Simulation summary

orthorhombic Sr2OCl2 (space group Cmmm, no. 65) | r²SCAN | conduction-band effective mass 0.62 m_0
orthorhombic Ba4HfZrTi2O12 (space group Amm2, no. 38), +1% (100) biaxial strain | PBE | conduction-band effective mass 0.80 m_0
trigonal GaB5P6 (space group P31m, no. 157) | PBE | conduction-band effective mass 0.31 m_0
2H-GaP, -0.8% (10-10) biaxial strain | GLLB-SC | conduction-band effective mass 0.19 m_0 [expt.: GaP (F-43m): electron mass = 0.25 m_e (n-type, cyclotron mass, B along [100], pulsed-field cyclotron resonance)]